Computed values

Within r2SCAN meta-GGA, tetragonal InSn₂BrCl₄ (No. 140) is found to have an atomic volume of 30.1 A^3/atom.

Within r²SCAN+rVV10, Sr2GaSbO6 (I4/m) is found to have a net magnetic moment μ of 0.00 μ_B/atom.

The (112̄1) face of CaCu5-type YNi₅ was studied in r2SCAN meta-GGA, where its vacuum work function equals 4.15 eV.

Within HSE06 hybrid DFT, wadeite-type Rb₂TiSi₃O₉ is found to have a calculated E_g^dir of 5.12 eV, a calculated E_g^SOC of 5.12 eV, a mass density of 3.57 g/cc and an energy relative to competing phases of -27 meV/atom.